compound & space group & case & method & work function [eV] \\
\hline
CaY$_{2}$Te$_{3}$ & P$\bar{3}$m1, no. 164 & (11$\bar{2}$0) surface, 10.9 Å slab & vdW-DF2 & 3.36 \\